Simulation summary

Within RPBE at r2SCAN's lattice, the Y_{Al}-C_{Al} complex in α-Al₂O₃ (#167) (q = -1, point group C1) (remark: the structure may be metastable in r2SCAN) is found to have an average C–O bond length over 2 bonds to the defect C of 1.479 Å.